Formula; System; Theory; Remark; Result
H-terminated Ge(111) (one H per surface Ge atom); ordered monolayer of the alkyne C10H18 (Ge-H* + R-C≡CH → Ge-CH=CHR*, R = octyl), 1-molecule cell, 3.61 molecules/nm²; BEEF-vdW on rev-vdW-DF2 geometries; "this kind of calculation missed its lab check; such changes were mostly too negative"; coating-induced work function change Δφ from the vacuum level shift under flat-band conditions -0.88 eV
a-GaZnO (Ga:Zn = 1:5); "Ga atom (neighbours O at 1.86, 1.92 and 2.05 Å; H at 1.71 Å; nearest metal Ga at 2.58 Å; 1.43 Å from the defect) at an O vacancy holding one H (charge -1; as H on metal; the missing O was bonded to 2 Ga and 1 Zn; nearest metals Ga at 1.4 Å, Ga at 1.6 Å, Zn at 1.7 Å, Zn at 3.2 Å and Zn at 3.3 Å)"; r2SCAN; "not checked against measurements; a learned potential made the glass; it may ionize in a larger cell; metals trap two of the electrons, and in HSE06 such forms are almost never as stable as charge +1; without the cell's charged background, about 0.2 eV higher per unit of positive charge; with the core hole its sign may differ"; "initial-state Ga 1s core-level binding energy shift relative to the Ga average in the defect-free film 0.15 eV; initial-state chemical shift of the Ga 1s XPS binding energy from the same atom's defect-free value 0.15 eV"
the transition state of the gas-phase oxidative addition Ru(Me-amd)2(CO) + CH3CH2I → Ru(Me-amd)2(C2H5)I(CO); "singlet path; Me-amd: N,N'-dimethylacetamidinate"; ωB97X-D3(BJ); -; "breaking C–I bond length 2.50 Å; C–I Mayer BO (bond being broken) 0.57; length of the forming Ru–C bond 2.54 Å; Mayer bond order (MBO) of the Ru–C bond being formed 0.40; length of the forming Ru–I bond 2.73 Å; Mayer bond order (MBO) of the Ru–I bond being formed 0.69"
defect complex of an oxygen vacancy and an added fluorine atom near the a-Al2O3/a-SiO2 heterointerface; 1.7 angstroms inside the SiO2 (amorphous) from interface 1; HSE06; "one site in one model; a metastable level; includes a wider rearrangement of the stack; this method missed its lab check"; thermodynamic transition level ε(0/-1) relative to the valence band maximum of amorphous Al2O3 3.37 eV